crystal & space group & case & method & remark & result \\
\hline
AlN & - & aluminum interstitial, charge -1, C1 symmetry, atom: the defect's Al, with 2 N and 5 Al as neighbours & PBEsol at r2SCAN's lattice & the structure may be metastable in r2SCAN; the structure changed as it relaxed & single-atom (Einstein) wavenumber (stiffest axis, with all other atoms held) 566 cm-1 \\
rocksalt (RS) Zn$_{0.67}$Mg$_{0.33}$O supercell with 8.33 substitutional Li atoms per 100 cation sites and 4.17 compensating vacancies per 100 O sites & - & stress-free, one quasi-random Zn28Mg16Li4O46 cell & LDA & not checked against measurements & lattice constant a 4.187 Å \\
lone Ta adatom on 1.5% biaxially compressed Cu(111) & - & - & PBEsol & the same calculation in r2SCAN+rVV10 missed its lab check on metal adatoms & adsorption energy from the free atom (negative if bound) -4.558 eV \\
adsorbate-free TiN(100) & - & ordered monolayer of the thiol C7H8S (R-SH → RS* + ½ H2, R = benzyl), 3.74 molecules per nm², 1 per cell & r2SCAN+rVV10 on rev-vdW-DF2 geometries & not checked against measurements & reaction energy per molecule (from the uncoated surface and the gas, negative if favourable) -1.74 eV; work function of the uncoated surface 2.80 eV \\
gas-phase reaction Rh(Me-amd)(CO)$_{2}$ + Cl$_{2}$ → Rh(Me-amd)Cl$_{2}$(CO)$_{2}$ & - & Me-amd: N,N'-dimethylacetamidinate & PW6B95-D3(BJ)//ωB97X-D3(BJ) & the same calculation in ωB97M-V missed its lab check on activation energies; spin-contaminated & activation enthalpy at 298 K (from separated reactants, singlet path) 21.5 kJ/mol \\
transition state of the gas-phase protolysis MoO2(acac)2 + (CH3)3CNH2 → MoO2((CH3)3CNH)(acac) + Hacac & - & singlet path; Hacac: acetylacetone (enol), acac: acetylacetonate & ωB97X-D3(BJ) & - & magnitude of the imaginary frequency 76 cm-1; total Hirshfeld charge on the first reactant's atoms -0.02 e \\
the reaction H2O2* → 2 OH* on Rh(111) precovered with 6.0 Cl per nm² & - & 1.01 nm² cell & r2SCAN+rVV10//rev-vdW-DF2 & the same calculation in rev-vdW-DF2 missed its lab check on clean surfaces' barriers; the saddle has no imaginary mode on a rigid slab; the saddle is mainly another motion than the bond's breaking; the slab's lower magnetic state isn't used; the clean surface's value is doubtful & energy of the transition state less that on the clean surface, both relative to the gas 0.00 eV \\
TiSi & Pnma, No. 62 & molybdenum interstitial defect & optB86b-vdW on r2SCAN geometries & not checked against measurements; it pushes an atom of Si off its site & solution energy (against bulk Mo) 5.22 eV \\
GaSb & - & substitutional strontium impurity at the gallium site & r2SCAN+rVV10 with HSE06 band edges & an unsure finite-size correction; spin-orbit coupling matters here, and is left out; a charge may not be stable; this method missed its lab check & transition level above valence band (0/-1) 0.21 eV; transition level below conduction band (0/-1) 0.66 eV \\
aqueous [Mn(C$_{2}$H$_{6}$O$_{7}$P$_{2}$)(H$_{2}$O)$_{4}$]⁺ ion & - & octahedral, quintet, ligand bound by 2 phosphoryl O, protonated at alcohol O and phosphoryl O ×2; ligand, in any protonation state: 1-hydroxyethane-1,1-diphosphonate & B3LYP-D4/C-PCM with 12 explicit outer waters & - & mean bond length from Mn to the ligand's phosphoryl O 1.885 Å; mean bond length from Mn to water 2.122 Å; number of hydrogen bonds donated to the outer waters 9; number of hydrogen bonds accepted from the outer waters 6 \\
a-InZnO (In:Zn = 1:1) & - & O atom (bonded to 1 In and 2 Zn; 1.98 Å from the defect) at interstitial H (charge -1; as a hydroxyl; nearest metals Zn at 2.4 Å, Zn at 2.5 Å, Zn at 2.8 Å, Zn at 2.8 Å and Zn at 2.8 Å) & r2SCAN & such values missed their lab check; a learned potential made the glass; it may ionize in a larger cell; metals trap two of the electrons, and in HSE06 such forms are almost never as stable as charge +1 & quadrupole coupling C_Q of ¹⁷O 4.30 MHz; field-gradient asymmetry η 0.42 \\
amorphous In-Ga-Zn oxide (In:Ga:Zn = 3:1:2) & - & random O atom, defect-free & LAK with a full core hole on r2SCAN geometries & such values missed their lab check; a learned potential made the glass & centroid of the O K-edge absorption (over 528 to 548 eV, with 1 eV broadening, calibrated to ZnO's measured peak, mean over the 5 sites where it's bonded to 2 In and 1 Zn) 538.41 eV; centroid of the O K-edge absorption (over 528 to 548 eV, with 1 eV broadening, calibrated to ZnO's measured peak, mean over the 4 sites where it's bonded to 2 In and 2 Zn) 538.25 eV; centroid of the O K-edge absorption (over 528 to 548 eV, with 1 eV broadening, calibrated to ZnO's measured peak, mean over the 5 sites where it's bonded to 3 In) 538.34 eV; centroid of the O K-edge absorption (over 528 to 548 eV, with 1 eV broadening, calibrated to ZnO's measured peak, mean over the 3 sites where it's bonded to 3 In and 1 Ga) 538.46 eV; centroid of the O K-edge absorption (over 528 to 548 eV, with 1 eV broadening, calibrated to ZnO's measured peak, mean over the 11 sites where it's bonded to 3 In and 1 Zn) 538.27 eV; centroid of the O K-edge absorption (over 528 to 548 eV, with 1 eV broadening, calibrated to ZnO's measured peak, mean over the 7 sites where it's bonded to 1 In, 1 Ga and 1 Zn) 538.37 eV \\
4H-SiC & P6$_{3}$mc, No. 186 & substitutional phosphorus impurity at the silicon site next to a substitutional titanium impurity at the silicon site, in its lowest form at each charge & r2SCAN & not checked against measurements & lowest principal value of the elastic dipole (positive if it expands the crystal) (charge 0) 0.6 eV; middle principal value of the elastic dipole (positive if it expands the crystal) (charge 0) 6.3 eV; highest principal value of the elastic dipole (positive if it expands the crystal) (charge 0) 11.8 eV \\
GeH$_{4}$ oxidative addition at the rhodium center of Rh(acac)(CO) yielding RhH(GeH$_{3}$)(acac)(CO) in the gas phase & - & acac: acetylacetonate & PBE0-D3(BJ)//ωB97X-D3(BJ) & the same calculation in ωB97M-V missed its lab check on transition metals' reaction enthalpies & reaction enthalpy at 298 K -160.6 kJ/mol \\
rutile SnO2 & P42/mnm & Sb on Sn's site next to Zn on Sn's site, in its lowest form at each charge & DD-r2SCAN & not checked against measurements & relaxation volume (charge -1, Fermi level at the valence band top) -1.5 Å³; relaxation volume (charge -1, Fermi level at the conduction band bottom) -10.2 Å³; slope of the formation energy with tensile biaxial strain in the (001) plane (charge -1, Fermi level at the valence band top) 9 meV/%; slope of the formation energy with tensile strain under uniaxial stress along [100] (charge -1, Fermi level at the valence band top) 2 meV/% \\
bare monoclinic HfO2(001) & - & surface O atom (bonded to 4 Hf; 2.7 Å below the adsorbate-free surface's top heavy atom) beside intact adsorbed MoF6, coverage 0.95 per nm² & r2SCAN ΔSCF on r2SCAN+rVV10 geometries & its lab check passed, but had no case like this; the surface is metastable, as it has a lower form; partly dissociated, with a bond stretched by over 18%; at best metastable, as a reacted form is lower; a bond of the surface opens & core-level O 1s binding energy (from the vacuum level of the adsorbate-free surface, calibrated to one measured line) 536.09 eV; core-level O 1s binding-energy shift (relative to the substrate's own line) 0.04 eV; initial-state part of the O 1s shift (relative to the substrate's own line) 0.05 eV; final-state (screening) part of the O 1s shift (relative to the substrate's own line) -0.01 eV \\
Si(100)-p(2×2) (clean, buckled dimers) & - & band of the Si-Cl stretch of Cl bonded to Si (one mode per cell) at the reacting site after the step MoO2Cl2 → MoO2Cl* + Cl*, 1.2 nm² cell & r2SCAN+rVV10 & the product may have lower forms & mean length of the stretching bonds 2.071 Å; Cartesian force constant between the bond's two atoms (along the bond) 13.9 eV/Å² \\
a-GaZnO (Ga:Zn = 1:1) & - & Zn atom (bonded to 4 O; 2.61 Å from the defect) at an O vacancy holding two H (charge +2; as one H on metal and a hydroxyl; the missing O was bonded to 2 Ga and 1 Zn; nearest metals Ga at 1.8 Å, Zn at 2.2 Å, Ga at 2.9 Å, Zn at 3.1 Å and Ga at 3.2 Å) & r2SCAN & not checked against measurements; a learned potential made the glass; without the cell's charged background, about 0.2 eV higher per unit of positive charge; with the core hole its sign may differ & initial-state Zn 1s binding-energy shift (relative to its element's mean in the defect-free film) -0.18 eV; initial-state Zn 1s binding-energy shift (relative to the same atom without the defect) 0.16 eV \\
N replacing O near the interface of an amorphous SiO$_{2}$ layer on amorphous InGaZnO$_{4}$ & - & 6.5 Å into the amorphous InGaZnO4 from interface 1, at a site bonded to 1 Ga + 1 In + 1 Zn & HISS & one site in one model; the glass itself may hold the carrier; includes a wider rearrangement of the stack; not converged with the cell's size; an unsure charge correction; the same calculation in HSE06 missed its lab check & transition level above valence band of amorphous InGaZnO4 (+4/-1) 2.85 eV \\
gaseous Rh(PF3) & - & name: (trifluorophosphine)rhodium & binary-encounter-Bethe (BEB) theory on G0W0 levels//ωB97X-D3(BJ) & not checked against measurements & electron-impact ionization rate coefficient (Maxwellian electrons, kT = 2 eV) 6.5e-16 m³/s; electron-impact ionization rate coefficient (Maxwellian electrons, kT = 3 eV) 4e-15 m³/s; electron-impact ionization rate coefficient (Maxwellian electrons, kT = 5 eV) 2.1e-14 m³/s; electron-impact ionization rate coefficient (Maxwellian electrons, kT = 10 eV) 9.3e-14 m³/s \\
ordered In$_{0.5}$Al$_{0.5}$P & P-4m2, No. 115 & substitutional calcium impurity at the aluminum site & r2SCAN & - & distance from the Ca atom to its nearest neighbour, P (charge 0) 2.71 Å; displacement of the Ca atom from the lattice site (charge 0) 0.32 Å; distance from the Ca atom to its nearest neighbour, P (charge -1) 2.71 Å; displacement of the Ca atom from the lattice site (charge -1) 0.03 Å \\
a-In–Ga–Zn–O with cation ratio In:Ga:Zn = 2:1:2 & - & O atom (bonded to 2 In and 1 Zn at 1.95 to 2.07 Å), defect-free, quenched sample 7 & r2SCAN & such values missed their lab check; a learned potential made the glass; the sign means little, as η is near 1 & quadrupole coupling C_Q of ¹⁷O 5.05 MHz; field-gradient asymmetry η 0.99 \\
adsorbed SiH$_{3}$SiH$_{2}$SiH$_{2}$ on the Ni-terminated δ-phase Ni$_{2}$Si(100) slab (lattice parameters b < a < c) with a preadsorbed CH$_{2}$CHCH$_{2}$ coverage of 2.9 nm⁻² & - & 1.05 nm² cell & rev-vdW-DF2 & this method missed its lab check on clean surfaces; the layer rearranges into a higher form than its reference, and a lower one may exist; an adsorbate has partly split & formation energy (against SiH4(g) and H2(g)) -1.81 eV; change in adsorption energy from the clean surface (positive if weaker) 1.93 eV \\
vacant O site near the interface of orthorhombic-phase Hf$_{0.5}$Zr$_{0.5}$O$_{2}$(100) on amorphous Al$_{2}$O$_{3}$ & - & 3.9 Å into the amorphous Al2O3 from interface 2, at a site bonded to 3 Al & HISS & one site in one model; a nearby site is lower; a lower state of another sort isn't counted; includes a wider rearrangement of the stack; not converged with the cell's size; a lower structure may be missing; the same calculation in HSE06 missed its lab check & transition level above valence band of orthorhombic Hf0.5Zr0.5O2 (+2/0) 5.07 eV \\